Calculated properties

Formula	System	Theory	Remark	Electric quadrupole coupling constant C_Q of the O-17 nucleus [MHz]	Asymmetry η_Q of the quadrupole coupling tensor
InGaZnO4 (amorphous, low density, 5.24 g/cm³)	O atom (bonded to 2 Ga and 1 Zn; 3.46 Å from the defect) at interstitial H (charge +1; as a hydroxyl; nearest metals Ga at 2.4 Å, Ga at 2.5 Å, Ga at 2.5 Å, Ga at 2.6 Å and Zn at 2.8 Å)	DFT (r2SCAN)	such values missed their lab check; a learned potential made the glass	5.65	0.40